First-principles data

r2SCAN gives the 12 O atoms (those within 4 Å of the defect) at an O vacancy (charge +2; the missing O was bonded to 2 In and 2 Ga; nearest metals Ga at 2.0 Å, Ga at 2.1 Å, In at 2.6 Å, In at 2.7 Å and In at 3.6 Å) in amorphous In-Ga mixed oxide with a molar In-to-Ga ratio of 3:1 (remark: not checked against measurements; a learned potential made the glass; without the cell's charged background, about 0.2 eV higher per unit of positive charge) an average initial-state O 1s core-level binding energy shift relative to the same atoms in the defect-free structure of 0.14 eV. r2SCAN predicts that the 11 O atoms (those within 4 Å of the defect) at an O vacancy (charge 0; the missing O was bonded to 1 Ga and 3 Zn; nearest metals Zn at 1.2 Å, Ga at 1.4 Å, Zn at 3.0 Å, Zn at 3.2 Å and Ga at 3.2 Å) in amorphous In-Ga-Zn oxide (In:Ga:Zn = 1:3:2) (remark: not checked against measurements; a learned potential made the glass; includes a lasting rearrangement of the glass) has an average initial-state O 1s core-level binding energy shift relative to the same atoms in the defect-free structure of -0.05 eV. r2SCAN predicts that the 18 O atoms (those within 4 Å of the defect) at an O vacancy with one H 2.7 Å away (charge -1; as H on metal; the missing O was bonded to 1 In, 1 Ga and 1 Zn; the metals nearest to the vacant site are Zn at 1.8 Å, In at 1.8 Å, In at 2.8 Å, In at 2.9 Å and Ga at 3.1 Å) in amorphous InGaZnO_x (In/Ga/Zn molar ratio 4/2/3) (remark: not checked against measurements; a learned potential made the glass; metals trap two of the electrons, and in HSE06 such forms are almost never as stable as charge +1; without the cell's charged background, about 0.2 eV higher per unit of positive charge) has an average initial-state O 1s core-level binding energy shift relative to the same atoms in the defect-free structure of -0.15 eV. PBEsol on HSE06 geometries gives the model's 12 O atoms bonded to one Ga and one Si in the amorphous SiO2 in a stack of amorphous SiO2 on β-Ga2O3(001) (remark: atoms' shifts narrowly missed their lab check; one small model of the interface; includes this model's interface dipole) a mean initial-state O 1s binding-energy shift (relative to the mean line inside the β-Ga2O3) of -1.02 eV, a lowest initial-state O 1s binding-energy shift (relative to the mean line inside the β-Ga2O3) of -1.40 eV and a highest initial-state O 1s binding-energy shift (relative to the mean line inside the β-Ga2O3) of -0.75 eV. r2SCAN gives the 13 O atoms (those within 4 Å of the defect) at an O vacancy (charge 0; the missing O was bonded to 3 In; nearest metals In at 1.7 Å, In at 1.8 Å, In at 2.1 Å, In at 3.5 Å and In at 3.8 Å) in amorphous In-Zn mixed oxide with a molar In-to-Zn ratio of 5:1 (remark: not checked against measurements; a learned potential made the glass; it may ionize in a larger cell) an average initial-state O 1s core-level binding energy shift relative to the same atoms in the defect-free structure of 0.02 eV. r2SCAN gives the 11 O atoms (those within 4 Å of the defect) at an O vacancy (charge +2; the missing O was bonded to 2 In and 2 Zn; nearest metals Zn at 1.7 Å, In at 2.2 Å, In at 2.3 Å, Zn at 2.9 Å and Zn at 3.2 Å) in amorphous In-Zn mixed oxide with a molar In-to-Zn ratio of 1:2 (remark: not checked against measurements; a learned potential made the glass; without the cell's charged background, about 0.2 eV higher per unit of positive charge) an average initial-state O 1s core-level binding energy shift relative to the same atoms in the defect-free structure of 0.05 eV. r2SCAN predicts that the 11 non-hydroxyl O atoms (those within 4 Å of the defect) at interstitial H (charge -1; as a hydroxyl; nearest metals Ga at 2.3 Å, Ga at 2.4 Å, Ga at 2.4 Å, Zn at 2.7 Å and Ga at 3.1 Å) in amorphous Ga-Zn mixed oxide with a molar Ga-to-Zn ratio of 5:1 (remark: not checked against measurements; a learned potential made the glass; metals trap two of the electrons; includes a lasting rearrangement of the glass; without the cell's charged background, about 0.2 eV higher per unit of positive charge) has an average initial-state O 1s core-level binding energy shift relative to the same atoms in the defect-free structure of -0.06 eV. r2SCAN predicts that the 9 non-hydroxyl O atoms (those within 4 Å of the defect) at interstitial H (charge +1; as a hydroxyl; nearest metals Zn at 2.4 Å, Zn at 2.5 Å, In at 2.6 Å, In at 2.9 Å and Zn at 2.9 Å) in amorphous In-Zn oxide (In:Zn = 1:3) (remark: not checked against measurements; a learned potential made the glass; includes a lasting rearrangement of the glass; without the cell's charged background, about 0.2 eV higher per unit of positive charge) has an average initial-state O 1s core-level binding energy shift relative to the same atoms in the defect-free structure of 0.01 eV. r2SCAN predicts that the 16 O atoms (those within 4 Å of the defect) at an O vacancy holding two H (charge 0; as two H on metals; the missing O was bonded to 2 In and 2 Zn; nearest metals Zn at 1.8 Å, In at 2.2 Å, In at 2.4 Å, Zn at 2.6 Å and Ga at 3.3 Å) in amorphous InGaZnO_x (In/Ga/Zn molar ratio 1/1/2) (remark: not checked against measurements; a learned potential made the glass) has an average initial-state O 1s core-level binding energy shift relative to the same atoms in the defect-free structure of 0.08 eV. PBEsol on HSE06 geometries predicts that the model's 2 O atoms bonded to two Hf and one In in the amorphous HfO2 in a stack of amorphous HfO2 on amorphous InGaZnO4 (remark: atoms' shifts narrowly missed their lab check; one small model of the interface) has a mean initial-state O 1s binding energy shift relative to the average in the amorphous HfO₂ interior of -0.25 eV, a lowest initial-state contribution to the oxygen 1s chemical shift from the mean peak position inside the amorphous HfO₂ of -0.44 eV and a maximum initial-state O 1s core-level shift relative to the mean line inside the amorphous HfO₂ of -0.06 eV. r2SCAN gives the 11 O atoms (those within 4 Å of the defect) at an O vacancy (charge 0; the missing O was bonded to 3 Ga and 1 Zn; nearest metals Ga at 1.4 Å, Ga at 1.8 Å, Ga at 2.4 Å, Zn at 2.5 Å and Ga at 3.7 Å) in amorphous InGaZnO_x (In/Ga/Zn molar ratio 1/4/1) (remark: not checked against measurements; a learned potential made the glass) an average initial-state O 1s core-level binding energy shift relative to the same atoms in the defect-free structure of -0.03 eV. r2SCAN predicts that the 14 O atoms (those within 4 Å of the defect) at an O vacancy holding one H (charge -1; as H on metal; the missing O was bonded to 2 In and 2 Zn; nearest metals In at 1.4 Å, In at 2.3 Å, Zn at 2.4 Å, Zn at 3.1 Å and Zn at 3.1 Å) in amorphous InGaZnO_x (In/Ga/Zn molar ratio 2/1/3) (remark: not checked against measurements; a learned potential made the glass; it may ionize in a larger cell; metals trap two of the electrons, and in HSE06 such forms are almost never as stable as charge +1; without the cell's charged background, about 0.2 eV higher per unit of positive charge) has an average initial-state O 1s core-level binding energy shift relative to the same atoms in the defect-free structure of -0.15 eV. r2SCAN gives the 12 non-hydroxyl O atoms (those within 4 Å of the defect) at interstitial H (charge +1; as a hydroxyl; nearest metals Ga at 2.3 Å, In at 2.7 Å, In at 2.7 Å, In at 2.9 Å and In at 2.9 Å) in amorphous In-Ga-Zn oxide (In:Ga:Zn = 3:1:2) (remark: not checked against measurements; a learned potential made the glass; includes a lasting rearrangement of the glass; without the cell's charged background, about 0.2 eV higher per unit of positive charge) an average initial-state O 1s core-level binding energy shift relative to the same atoms in the defect-free structure of 0.04 eV. PBEsol on r²SCAN geometries gives the model's 23 O atoms bonded to four Zr in the amorphous ZrO2 in a stack of amorphous ZrO₂ MIM capacitor with Pt(111) electrodes (remark: atoms' shifts narrowly missed their lab check; one small model of the interface; the shift's zero is unsure by a few tenths of an eV) a mean oxygen 1s core-level binding-energy shift (initial state) from the average over the amorphous ZrO₂ region 3 to 5.5 Å from the metal of 0.01 eV, a lowest oxygen 1s core-level binding-energy shift (initial state) from the average over the amorphous ZrO₂ region 3 to 5.5 Å from the metal of -0.43 eV and a maximum initial-state contribution to the O 1s binding-energy shift, measured from the mean line 3 to 5.5 Å into the amorphous ZrO₂ from the metal of 0.63 eV. r2SCAN gives the 11 O atoms (those within 4 Å of the defect) at an O vacancy holding one H (charge +1; as H on metal; the missing O was bonded to 3 In; nearest metals In at 2.1 Å, In at 2.2 Å, In at 2.2 Å, In at 3.0 Å and In at 3.5 Å) in amorphous InGaZnO_x (In/Ga/Zn molar ratio 4/1/1) (remark: not checked against measurements; a learned potential made the glass; without the cell's charged background, about 0.2 eV higher per unit of positive charge) an average initial-state O 1s core-level binding energy shift relative to the same atoms in the defect-free structure of 0.21 eV.